Computed values

r2SCAN+rVV10//rev-vdW-DF2 run on BH3(a) → BH2(a) + H(a) on the Mo(110) surface with a preadsorbed iodine density of 6.2 atoms/nm², 1.12 nm² of surface per periodic cell (remark: the same calculation in rev-vdW-DF2 missed its lab check on clean surfaces' barriers; any barrier to entering the layer is left out) finished: TS energy vs. gas-phase reactant = -2.04 eV
rev-vdW-DF2 run on dissociation of adsorbed (CH3)3CNH2 into adsorbed CH3C(CH2)(CH3)NH2 and H on C2H5-precovered Ru(0001) (4.9 C2H5 per nm²), 1.02 nm² of surface per periodic cell (remark: this method missed its lab check on clean surfaces' barriers; the layer has a lower arrangement that the search missed; the layer rearranges into a higher form than its reference, and a lower one may exist; the search may have missed a lower arrangement of the layer; any barrier to entering the layer is left out) finished: TS energy vs. gas-phase reactant = 0.21 eV